cyclododecasulfur (S), +0.8% biaxial strain in the (010) plane
functional: rev-vdW-DF2
energy relative to the unstrained cell: 0.106 meV/atom
mean in-plane stress, positive in tension: 0.163 GPa

tetragonal Y₂AuPd₃ (P4mm), +1.5% uniaxial strain along [100]
functional: HISS
energy relative to the unstrained cell: 0.757 meV/atom
uniaxial stress, positive in tension: 0.879 GPa

tetragonal DyPtSb (I-4m2), +2% uniaxial strain along [001]
functional: MACE-MPA-0 (machine-learned potential)
energy relative to the unstrained cell: 3.486 meV/atom
uniaxial stress, positive in tension: 2.320 GPa

orthorhombic YBO₂Se (Cmc2₁), -1.2% uniaxial strain along [010]
functional: MACE-MPA-0+D3(BJ) (machine-learned potential)
energy relative to the unstrained cell: 0.374 meV/atom
uniaxial stress, positive in tension: -0.535 GPa

beta-InSe (P63/mmc), +3.38% shear strain between [11-20] and [1-100]
functional: r2SCAN+D3(BJ)
energy relative to the unstrained cell: 2.477 meV/atom
shear stress: 0.791 GPa

trigonal NaBaLaBr₆ (P3), -1% biaxial strain in the (0001) plane
functional: PET-MAD-S 1.6 (machine-learned potential)
energy relative to the unstrained cell: 0.835 meV/atom
mean in-plane stress, positive in tension: -0.437 GPa

orthorhombic PdSn₃ (Cmce), +3% biaxial strain in the (100) plane
functional: PBEsol
remark: doubtful
energy relative to the unstrained cell: 18.12 meV/atom

Pb7Se3Te4 (R-3m), +1.6% uniaxial strain along [0001]
functional: GFN1-xTB (tight binding)
energy relative to the unstrained cell: 1.047 meV/atom
uniaxial stress, positive in tension: 0.783 GPa

SiGe4C3 (I-42m), +1.5% biaxial strain in the (100) plane
functional: rSCAN
energy relative to the unstrained cell: 5.273 meV/atom
mean in-plane stress, positive in tension: 4.214 GPa

tetragonal Ti₂MnIr₂PdAl₂ (P-4m2), +0.8% biaxial strain in the (001) plane
functional: PBEsol
remark: doubtful
energy relative to the unstrained cell: 1.098 meV/atom

monoclinic Ga₂S₃ (Cm), -0.8% uniaxial strain along [001]
functional: r2SCAN
energy relative to the unstrained cell: 0.245 meV/atom
uniaxial stress, positive in tension: -0.286 GPa

monoclinic La₂AgAs₂O (C2/m), +1.6% uniaxial strain along [001], other dimensions held
functional: PBEsol
energy relative to the unstrained cell: 1.595 meV/atom
uniaxial stress, positive in tension: 1.558 GPa